Formula & Space group & Case & Method & Remark & Result \\
\hline
scandium gallium telluride (Sc$_{5}$GaTe$_{4}$) & I4/m & - & MACE-MPA-0 (machine-learned potential) & - & volume per atom 24.7 Å^3/atom \\
In6P3AsSb2 & Pm & neutral In vacancy (site 4 of 6), 24-atom cell, from the pure elements & PBEsol & - & E$_{form}$ 2.72 eV \\
SiSe & Cmc21 & sheet, 2 layers & HSE06+D3 & doubtful & CBM depth below vacuum 4.15 eV \\
Pt-Pd-Ni compound PtPd$_{2}$Ni$_{5}$ & Pmm2 & - & r²SCAN & - & a 3.599 Å; lattice parameter b 3.714 Å; c lattice constant 7.418 Å \\
CsLuTe2 & R-3m & neutral Te interstitial, 28-atom cell & r²SCAN & - & maximum atomic displacement in the host lattice 1.302 Å \\
Fe-Rh-Al compound FeRh$_{3}$Al$_{2}$ & P4/mmm & (101) surface, 5.6 Å film & N12 & doubtful: it includes the strain energy of another functional's geometry & specific surface energy 2.60 J/m² \\
La-Pd-Cd compound LaPdCd & P$\bar{6}$2m & (10$\bar{1}$0) surface, 6.6 Å film & MGGAC & - & near-Fermi-level density of states (DOS, window half-width ≈ 0.2 eV) 0.852 states/eV per atom \\
W-Mo-Ru compound WMo$_{2}$Ru$_{5}$ & Fmm2 & - & SG4 & - & volume per atom 14.1 Å^3/atom \\
Co2Cu5 & Immm & - & PET-OMat-S (machine-learned potential) & - & Voigt–Reuss–Hill shear modulus 59.26 GPa; Hill-averaged Young's modulus 157.8 GPa; isotropic Poisson ratio (VRH) 0.331; longitudinal wave velocity of the polycrystalline aggregate 5.124 km s⁻¹; transverse wave speed c$_{T}$ in a polycrystalline solid 2.573 km s⁻¹; elastic Debye temperature θ$_{D}$ 380.1 K \\
(100)-oriented iridium monosilicide surface & P2$_{1}$/c & 8.4 Å film & optPBE-vdW & - & specific surface energy 1.68 J/m² \\
Ba2MgCu2 & P4/mbm & neutral Cu vacancy, 40-atom cell & r²SCAN & doubtful: the cells may differ in a second way, such as a distortion that only some of them made, so their differences needn't come from the stated change & mean radial displacement of the defect's first coordination shell (positive outward) 0.437 Å; maximum atomic displacement in the host lattice 0.437 Å \\
(11$\bar{2}$0)-oriented Ca$_{2}$LuSbO$_{6}$ surface & R$\bar{3}$ & 8.6 Å film & optPBE-vdW & doubtful: it includes the strain energy of another functional's geometry & specific surface energy 1.33 J/m² \\
titanium platinum nickel silicide (TiPt$_{4}$Ni$_{3}$Si$_{8}$) & Pm & Pt-site Au (site 2 of 4), 1 in 8 & PBEsol & - & substitution energy E$_{sub}$ 1.52 eV \\
potassium lithium bromide (KLiBr$_{2}$) & Cmcm & (010) surface, 7.2 Å film & HSE06 & - & mean nearest-neighbor separation 2.684 Å; film thickness measured between the outermost atomic centers 5.821 Å; minimum nearest-neighbour distance 2.433 Å \\
AlB2-type ytterbium diboride & - & B-site C, 1 in 36 & MACE-MPA-0 (machine-learned potential) & doubtful: it relaxed to a cell whose proportions differ from the given one's by over 8% & substitution energy E$_{sub}$ -0.06 eV \\
Hf-Cu-Al compound HfCu$_{2}$Al & P6$_{3}$/mmc & Al-site Ge, 1 in 8 & r²SCAN & - & a 4.160 Å; c lattice constant 7.974 Å; average bond length at the dopant site (6 nearest neighbors) 2.532 Å; ΔV$_{atom}$/V$_{atom}$ -0.118 % \\